{"compound": "a-SiO₂ with 4.1 F atoms/nm²", "system": "etch step (*O)3SiF + HF(g) + NH3(g) → (*O)2SiF2 + *OH + NH3(g) (HF breaking the Si-O back bond, with NH3 as the proton's relay), cleavage of the 1.64 Å bond of the Si initially coordinated by F at 1.56 Å and O at 1.61, 1.62 and 1.64 Å, cell area 1.45 nm²", "method": "r²SCAN+rVV10", "remark": "one patch of a glass that a learned potential made; one site of one small amorphous model; the surface is metastable, as it has a lower form", "zero-point correction to the activation barrier (from the adsorbed state) [eV]": -0.02, "zero-point correction to the transition-state energy (relative to the separated reactants) [eV]": 0.14, "zero-point correction to the co-adsorption energy of both molecules before reaction [eV]": 0.15, "zero-point correction to the reaction energy (from the separated reactants to the separated products) [eV]": 0.08}
{"compound": "unpassivated Ge(111)-2×2 surface with germanium adatoms", "system": "reaction Sb(CH3)3(g) → Sb(CH3)2* + CH3* (dissociative adsorption; Sb(CH3)2 goes to the Ge adatom and CH3 to the Ge rest atom) at an adatom and the nearest rest atom (bare Ge and bare Ge), 1.66 nm² surface cell", "method": "r²SCAN+rVV10", "remark": "its electronic state is in doubt", "zero-point correction to the activation barrier (from the adsorbed state) [eV]": -0.05, "zero-point correction to the transition-state energy (relative to the separated reactants) [eV]": -0.02}
{"compound": "H-terminated Si₀.₅Ge₀.₅(100)-(2×1) with one H per dimer atom", "system": "etch step (*Ge)(*Si)Si(OH)2 + H2O(g) + H2O(g) → (*Ge)Si(OH)3 + *SiH + H2O(g) (H2O breaking the Si-Si back bond, with a second H2O as the proton's relay; once the site has reacted with 1 H2O), the Si whose 2.36 Å bond is severed, initially bonded to O (1.64, 1.65 Å), Si (2.36 Å) and Ge (2.41 Å), simulation cell of 1.22 nm²", "method": "r²SCAN+rVV10", "remark": "one random arrangement of the alloy; other bonds change too; the relay never takes the proton", "zero-point correction to the activation barrier (from the adsorbed state) [eV]": -0.04, "zero-point correction to the transition-state energy (relative to the separated reactants) [eV]": 0.16}
{"compound": "hydroxylated monoclinic HfO2(001), with 7.6 bridging OH per nm²", "system": "reaction O-H* + Ta(NMe2)5 → O-Ta(NMe2)4* + HNMe2 (first ligand exchange), 1.06 nm² cell", "method": "r²SCAN+rVV10", "remark": "crowded by its periodic images", "zero-point correction to the activation barrier (from the adsorbed state) [eV]": -0.06, "zero-point correction to the transition-state energy (relative to the separated reactants) [eV]": -0.06}
{"compound": "hydroxylated wurtzite ZnO(0001), OH_br density = 5.6 nm⁻² (br = bridging)", "system": "reaction O-SnBr3* + H2O → O-SnBr2(OH)* + HBr (co-reactant's ligand exchange; following O-H* + SnBr4 → O-SnBr3* + HBr; the grafted Sn is bonded to one O and one OH of the surface), 1.08 nm² surface cell", "method": "r²SCAN+rVV10", "remark": "other bonds change too; the polar slab has an unscreened field; the reference surface relaxed to a lower form; the saddle covers only part of the step; the saddle may be that of another motion", "zero-point correction to the activation barrier (from the adsorbed state) [eV]": -0.08, "zero-point correction to the transition-state energy (relative to the separated reactants) [eV]": 0.06}
{"compound": "adsorbate-free Nb(110)", "system": "reaction WF6 → WF5* + F* (dissociative adsorption), 1.23 nm² surface cell", "method": "r²SCAN+rVV10", "remark": "a structure isn't fully relaxed; other bonds change too", "zero-point correction to the activation barrier (from the start of the path) [eV]": -0.02, "zero-point correction to the transition-state energy (relative to the separated reactants) [eV]": -0.03}
{"compound": "hydroxylated α-Al₂O₃(0001), with 15.3 bridging OH per nm²", "system": "reaction O-H* + NbF5 → O-NbF4* + HF (first ligand exchange), 1.37 nm² supercell", "method": "r²SCAN+rVV10", "remark": "other bonds change too", "zero-point correction to the activation barrier (from the adsorbed state) [eV]": -0.07}
{"compound": "H-saturated Si(100)-2×1 (two H per dimer, one on each Si)", "system": "reaction Si-H* + SiH3(NMe2) → Si-SiH3* + HNMe2 (ligand exchange on a hydrogen-ended surface), 1.18 nm² supercell", "method": "r²SCAN+rVV10", "zero-point correction to the activation barrier (from the adsorbed state) [eV]": 0.11, "zero-point correction to the transition-state energy (relative to the separated reactants) [eV]": 0.13, "zero-point correction to the adsorption energy before reaction [eV]": 0.02, "zero-point correction to the reaction energy (from the separated reactants to the separated products) [eV]": 0.07}
{"compound": "hydroxylated bixbyite In2O3(111), with 3.4 bridging OH per nm²", "system": "reaction O-H* + WF6 → O-WF5* + HF (first ligand exchange), 1.78 nm² cell", "method": "r²SCAN+rVV10", "remark": "other bonds change too", "zero-point correction to the activation barrier (from the adsorbed state) [eV]": -0.08, "zero-point correction to the transition-state energy (relative to the separated reactants) [eV]": 0.00, "zero-point correction to the adsorption energy before reaction [eV]": 0.09, "zero-point correction to the reaction energy (from the separated reactants to the separated products) [eV]": -0.04}
{"compound": "otherwise H-covered cubic SiC(001)-2×1 (3C polytype)", "system": "reaction SiH3* + H* → SiH2* + H2(g) (elimination from an adsorbed fragment; the group's H leaves with the other site's H) at the two atoms of one dimer (Si-SiH3 and Si-H), 1.52 nm² surface cell", "method": "r²SCAN+rVV10", "zero-point correction to the activation barrier [eV]": -0.11}